Computed values

Crystal, Symmetry, Case, Functional, Remark, Result
non-crystalline Nb2O5, -, "reaction Nb-O + HF → Nb-F + H-O of one molecule with one Nb-O bond, for one representative 2 Å Nb–O bond, attacked Nb coordinated by 6 O, leaving O by 2 Nb, Nb–O–Nb angle 163°", PBE0-D3(BJ) on r2SCAN+rVV10 geometries, not checked against measurements; a learned potential made the glass; other bonds change too; the search is unsure in glasses with a metal, relative energy ΔE of the reactant complex (free gas + empty glass = 0) -0.61 eV
amorphous InGaZnO_x (In/Ga/Zn molar ratio 1/1/4), -, "Zn atom (bonded to 4 O at 1.90 to 2.02 Å), defect-free, melt-quenched sample 5", HSE06 on r2SCAN geometries, such values missed their lab check; a learned potential made the glass, ⁶⁷Zn NQCC (C_Q) 18.1 MHz
distorted cubic TaN(100) without adsorbates, -, "surface Ta atom (bonded to 5 N and H, and to C of the adsorbate; 0.7 Å below the adsorbate-free surface's top heavy atom) beside intact adsorbed Pt(MeCp)Me3, adsorbed at an areal density of 0.65/nm²", RPBE ΔSCF on r2SCAN+rVV10 geometries, "its lab check passed, but had no case like this; the thin slab distorts; the surface is metastable, as it has a lower form; partly dissociated, with a bond stretched by over 18%; the slab is probably too thin, so it may be 0.4 eV off", Ta 4f7/2 relative binding energy (substrate line set to zero) -0.02 eV
In-Zn-O in the amorphous phase (In:Zn at. ratio 2:1), -, "O atom (bonded to 2 In and 1 Zn; 2.77 Å from the defect) at interstitial H (charge -1; as H on metal; nearest metals Zn at 2.0 Å, In at 2.0 Å, Zn at 2.0 Å, Zn at 2.3 Å and Zn at 3.1 Å)", LAK on r2SCAN geometries, such values missed their lab check; a learned potential made the glass; it may ionize in a larger cell; usually not the lowest form at this charge, ¹⁷O quadrupole coupling constant (C_Q) 4.08 MHz
RuOF4 adsorbed on Ru(0001) precovered with 9.8 O per nm², -, 1.02 nm² cell, r2SCAN+rVV10//rev-vdW-DF2, "the same calculation in rev-vdW-DF2 missed its lab check on clean surfaces; the layer rearranges into a higher form than its reference, and a lower one may exist", E_ads (negative if bound) -2.63 eV; change in adsorption energy relative to the clean surface (positive = weaker binding) 2.78 eV
"initially bare Si(111), with adatoms and rest atoms (2×2), after adsorbing 10.4 I per nm²", -, "reaction I(g) → I(surface), 1.53 nm² cell", r2SCAN+rVV10, "this method missed its lab check on metals; a rebuilt layer, which a real surface needn't reach", average reaction energy from zero to this coverage -2.33 eV
lanthanum- and yttrium-doped Pca2_1 HfO2 with the two dopants on 3.12% and 3.12% of the cation sites respectively and 1.56% of the O sites vacant for charge compensation, -, "unstressed, one Hf30LaYO63 SQS, uniform polarization inversion, polar → tetragonal → reversed polar", PBEsol, the same calculation in r2SCAN+rVV10 missed its lab check; the tetragonal structure is distorted; real films switch at far lower fields, "forward-switching intrinsic E_c, from the steepest gradient of the energy–polarization path 16.3 MV/cm; intrinsic switching field from the maximum slope of the energy path, backward 12.6 MV/cm"
GaN(0001) at θ(Cl) = 0.75 ML with respect to top-layer Ga, -, "etch step *GaCl + *N + HF(g) + HF(g) → *GaCl-F + *N-H + HF(g), where F is shared with Ga and Ga (HF splitting its H-F bond over GaCl and N, with a second HF as the proton's relay), 1.05 nm² cell, N site starting with 1.93, 1.94, 1.95 and 1.98 Å bonds to Ga", r2SCAN+rVV10, not checked against measurements; a better way to the gas may need less; other bonds change too; the polar slab has an unscreened field; the product isn't quite the equation's, E_des(product) 0.21 eV
amorphous In-Ga oxide (In:Ga = 1:2), -, "O atom (bonded to 1 In and 2 Ga; 3.63 Å from the defect) at an O vacancy (charge 0; the missing O was bonded to 1 In and 2 Ga; nearest metals Ga at 1.5 Å, In at 1.5 Å, Ga at 2.5 Å, Ga at 3.3 Å and In at 3.4 Å)", LAK on r2SCAN geometries, such values missed their lab check; a learned potential made the glass, ¹⁷O quadrupole coupling constant (C_Q) 5.08 MHz
zinc blende AlN with Be on 25% of the cation sites and Ti on 25% of the cation sites, -, "stress-free, one quasi-random Al24Be12Ti12N48 cell", r2SCAN+rVV10, not checked against measurements, energy above the wurtzite phase 73.6 meV per formula unit
RuSi (ruthenium monosilicide), Pm-3m, "under uniaxial tension along [221], all other stress components relaxed", r2SCAN, past the first instability in r2SCAN, Ru-Si bond length (most elongated bond of this type) under a tensile strain of 22.5% 3.111 Å; Ru-Si bond length (most elongated bond of this type) under a tensile strain of 25% 3.179 Å; Ru-Si bond length (most elongated bond of this type) under a tensile strain of 27.5% 3.248 Å; Ru-Si bond length (most elongated bond of this type) under a tensile strain of 30% 3.315 Å
one F atom replacing one O atom in amorphous In-Zn oxide (In:Zn atomic ratio 1:1), -, "total charge +1, fluoride configuration, first shell of F: Zn/In/In at 2.10/2.19/2.25 Å", r2SCAN, a learned potential made the glass, harmonic frequency of the defect's highest localized mode with the host clamped 370 1/cm; net Bader charge of that fluorine atom -0.80 e
shorted capacitor of monoclinic (P21/c) Hf0.5Zr0.5O2 (001) between RuAl(110) electrodes, -, "8 cation planes thick, ordered alloy, clamped to the polar phase's lattice, twofold axis a along the polar phase's long axis, CsCl-type RuAl strained to fit the film, abrupt single-domain model", PBEsol on r2SCAN+rVV10 geometries, not checked against measurements, total energy referenced to the corresponding polar-phase capacitor -38 meV per formula unit; interfacial and field component of the energy relative to the capacitor with a polar film 0.10 J/m2
Ni segregant at the N-terminated Rh(111)/TiN(111) coincidence interface, -, "areal solute density 1/1.00 nm⁻², commensurate 16:13 surface cells, θ = 13.9°, ε(TiN) = -0.4%, -0.4%", RPBE, "the same calculation in r2SCAN missed its lab check; an idealized interface, with no sites tried inside the TiN", "ΔW_sep per solute atom (Rice-Wang), solute on the TiN fracture surface, negative for embrittlement 0.38 eV"
"uncovered (100) face of Si0.5Ge0.5, reconstructed into asymmetric dimers with primitive (2×2) periodicity", -, "B atom (in BCl2; bonded to 2 Cl, and to Ge of the surface) of reacted BCl3 (split into BCl2 (on Ge) and Cl (on Si)), adsorbed at an areal density of 0.82/nm²", HSE06 ΔSCF on r2SCAN+rVV10 geometries, "not checked against measurements; one random arrangement of the alloy; other products may be lower; less sure, as electrons probably drifted into a level that the hole pulls down", XPS chemical shift of B 1s vs. B bonded to 3 Cl in BCl3(g) -3.72 eV
"O-substituted AlN (P63mc, N-site dopant fraction 1.39%, dopant density 6.7×10²⁰ cm⁻³)", -, "neutral dopants in a periodic supercell, undoped r2SCAN lattice parameters, without SOC", TASK on r2SCAN geometries, the same calculation in HSE06 missed its lab check, "computed energy gap change due to doping, between the band edges of host character -0.167 eV"
amorphous InGaZnO_x (In/Ga/Zn molar ratio 2/3/1), -, "O atom (bonded to 1 In and 2 Ga; 3.06 Å from the defect) at an O vacancy (charge 0; the missing O was bonded to 2 In, 1 Ga and 1 Zn; nearest metals Zn at 1.6 Å, Ga at 1.7 Å, In at 2.4 Å, In at 2.6 Å and In at 3.5 Å)", r2SCAN, not checked against measurements; a learned potential made the glass; with the core hole its sign may differ, initial-state O 1s core-level binding energy shift relative to the O average in the defect-free film 0.29 eV; change in the atom's initial-state O 1s binding energy on introducing the defect -0.28 eV
amorphous Ga-Zn oxide (Ga:Zn = 1:1), -, "O atom (of a hydroxyl; neighbours Ga at 1.85 Å (which has 4 O), Zn at 1.97 Å (4 O); H at 0.984 Å; 0.98 Å from the defect) at interstitial H (charge +1; as a hydroxyl; nearest metals Ga at 2.4 Å, Zn at 2.5 Å, Ga at 2.6 Å, Zn at 3.1 Å and Zn at 3.1 Å), 1 eV broadening, energy scale calibrated to ZnO's measured peak", LAK with a full core hole on r2SCAN geometries, not checked against measurements; a learned potential made the glass; includes a lasting rearrangement of the glass, σ_abs at the only O K-edge peak 1.56 Mb
polar orthorhombic (Pca21) HfO2 with Tm on 6.25% of the cation sites and compensating vacancies on 1.56% of the O sites, -, "stress-free, one quasi-random Hf30Tm2O63 cell, uniform polarization reversal with oxygen crossing the cation planes, through Pbcm", r2SCAN+rVV10, not checked against measurements, "energy barrier to polarisation reversal, ΔE_b 166.0 meV per formula unit; total energy change on polarization reversal with the dopant configuration frozen 2.8 meV per formula unit; c-axis spontaneous polarization, half the polarization change on switching 67.2 μC/cm2"
"Si in place of Ti in the a-Al2O3 stack between TiN(001) electrodes, with an added 5.2 O/nm²", -, "d = 1.0 Å from the electrode's outermost plane, interface 1, 5 N + 1 O coordination, 8.6×10¹³ cm^-2", r2SCAN, one site in one model; the defect moves or rebonds away from this site; another form of the defect shifts it differently; only its sign was checked against measurements, "change in n-type Schottky barrier height, ΔSBH_n (positive with rising EWF) -0.24 eV"
reaction AlH(CH3)2Cl* + Cu* → AlH(CH3)Cl* + Cu(CH3)* on Al/Cu-terminated θ-CuAl2(101), -, -, rev-vdW-DF2, "the saddle is only one stage's, and another may be higher; the barrier may be far too high, as the path may not begin at the reactant's lowest pose; DFT didn't follow the whole path", "aluminum-carbon distance in the activated complex (bond being broken) 2.77 Å; d_TS(C-Cu), forming bond 2.04 Å; abs(ν_imag) at the TS, rigid slab 138 1/cm; net Bader charge on the adsorbate in the activated complex -1.62 e; ZPE correction to E_a,fwd 0.02 eV"
F-containing O vacancy near the interface of Al2O3 on an Ga-terminated GaAs(001) surface, -, "0.1 Å into the amorphous Al2O3 from interface 1, the upper cation-terminated (001) face of GaAs against Al2O3", HSE06, one site in one model; not checked against measurements, "binding energy with respect to atomic F (positive = exothermic binding), q = -1 → -1 6.07 eV"
cubic yttria, Ia-3, "Bi_Y defect, charge -1, spin 1/2, on the Y site with 6 O at a mean 2.28 Å, about C3 symmetry, nucleus: O with 4 Y at 2.25 to 2.33 Å, 4.44 Å from the atom with the most spin, mean of 3 alike", PBEsol on HSE06 geometries, this charge is never the stable one, a_iso(¹⁷O) -1.15 MHz; anisotropic part b of the ¹⁷O hyperfine interaction (A∥ = a_iso + 2b) -0.24 MHz; ¹⁷O C_Q -0.78 MHz; net unpaired spin inside the atomic Voronoi polyhedron 0.003 electrons
Ta4N5, I4/m, interstitial Cd, r2SCAN, -, Bader charge on Cd 1.09 e; Cd magnetic moment 0 Bohr magnetons; V_rel 11.3 Å^3; shortest Cd-N interatomic distance 2.25 Å